When substitutional Mg on the B site (Mg_B) in h-boron nitride is calculated with HSE06, the minimum Mg–N interatomic distance in charge state +1 is 1.98 Å, the distance of the Mg atom from the lattice site, charge +1 is 1.29 Å, the minimum Mg–N interatomic distance in charge state 0 is 1.90 Å, the distance of the Mg atom from the lattice site, charge 0 is 1.17 Å, the minimum Mg–N interatomic distance in charge state -1 is 1.87 Å and the distance of the Mg atom from the lattice site, charge -1 is 1.06 Å.
We ran HSE06 on Mg at an interstitial site (Mg_i) in monoclinic ordered Sc0.125Al0.875N in No. 8 (alloy with an ordered atomic arrangement) (remark: this charge state isn't settled) and found that its minimum Mg–N interatomic distance in charge state +2 is 2.00 Å, its minimum Mg–N interatomic distance in charge state +1 is 2.03 Å, its minimum Mg–N interatomic distance in charge state 0 is 2.00 Å, its minimum Mg–N interatomic distance in charge state -1 is 1.99 Å and its minimum Mg–N interatomic distance in charge state -2 is 1.99 Å.
When substitutional Mg on the Al site (Mg_Al) in monoclinic ordered Ga0.125Al0.875N in No. 8 (ordered-alloy cell, site 2a, N coordination number 4, mean interatomic distance to these N atoms 1.90 Å) is calculated with r²SCAN, the minimum Mg–N interatomic distance in charge state 0 is 1.99 Å and the distance of the Mg atom from the lattice site, charge 0 is 0.10 Å.
We ran HSE06 on interstitial Mg in β-Si3N4 in P63/m and found that its minimum Mg–N interatomic distance in charge state +2 is 2.38 Å and its minimum Mg–N interatomic distance in charge state 0 is 2.06 Å.